DFT results

## Au<sub>2</sub>Mg<sub>4</sub>Ca (P4<sub>2</sub>/mnm)
r2SCAN results
average volume per atom: 21.9 A^3/atom

## CePd2Ga3 (P6/mmm), (11-20) surface
r2SCAN results
specific surface energy: 1.21 J/m²